First-principles data

When CaAgZn in C2/m (-1.5% biaxial strain in the (001) plane) is calculated with WC, the average volume per atom is 21 Å³/atom.
When Zr2CO in R-3m is calculated with MACE-MPA-0 (machine-learned potential), the shear modulus (VRH average) is 101.3 GPa, the Young's modulus (Voigt–Reuss–Hill average) is 264.1 GPa, the elastic stiffness constant C11 is 357.4 GPa, the elastic stiffness constant C12 is 163.4 GPa, the elastic stiffness constant C13 is 147.1 GPa and the elastic stiffness constant C33 is 385.1 GPa.
We ran DFT-PBEsol on B5N2P3 in Imm2 (+3% biaxial strain in the (010) plane) and found that its computed minimum direct energy gap is 0.651 eV.
We ran r2SCAN+D3(BJ) on ordered Hf0.5Zr0.5SeTe in P2/m (+2.4% uniaxial strain along [001]) and found that its unit-cell parameter a is 6.549 angstrom, its unit cell dimension b is 3.857 angstrom, its lattice parameter c is 6.850 angstrom, its density ρ is 6.560 g/cm³, its average distance from each atom to its closest neighbor is 2.754 angstrom and its min. Te–1NN distance is 2.876 angstrom.
We ran DFT-PBEsol on MnFePd3Ni3 in Pmm2 (+0.8% uniaxial strain along [001]) and found that its maximum distance from Pd to its first-shell neighbors is 2.664 angstrom and its average lateral strain is -0.300 %.
We ran PBE+D3(BJ) on ScB7N8 in Cm (remark: doubtful) and found that its directionally averaged hole effective mass (harmonic mean) is 1.654 m₀.
We ran DFT-PBEsol on Nb2O5 (niobium pentoxide) in Pmmn and found that its unit-cell parameter a is 3.819 angstrom, its unit cell dimension b is 12.89 angstrom, its lattice parameter c is 3.952 angstrom, its density ρ is 4.536 g/cm³, its average distance from each atom to its closest neighbor is 1.860 angstrom and its min. Nb–1NN distance is 1.786 angstrom. Experiment gives Nb2O5 (monoclinic) a density of 4.6 g/cm³.
We ran Stillinger-Weber (force field) on ordered Cd0.5Hg0.5Se in P3m1 (-2.4% uniaxial strain along [1-100]) and found that its ΔE vs. the undeformed cell is 3.423 meV atom⁻¹ and its tension-positive uniaxial stress is -1.621 GPa.